DFT results

Compound; Symmetry; Method; Remark; ΔHf [eV/atom]
LiCu₂VSe₃S; Cm; HSE06; -; -0.8
Ta4Mo3; R-3m; HSE06; doubtful: it includes the strain energy of another functional's geometry; -0.2